Calculations on Ge7C (Cm) with MACE-MPA-0 (machine-learned potential) (remark: without LO-TO splitting) yield a highest Γ-point phonon frequency of 459 cm-1.

With DFT-PBEsol, we obtain for sodium antimony hexafluoride (NaSbF₆) (Fm3̄m, cubic) (uniaxially strained by -0.8% along [110]) a frequency of the lowest Γ-point optical mode (negative values denote imaginary frequencies) of -27.60 cm-1, an orientationally averaged electronic relative permittivity ε_r,∞ of 1.753 and a direction-averaged n(0) of 1.324.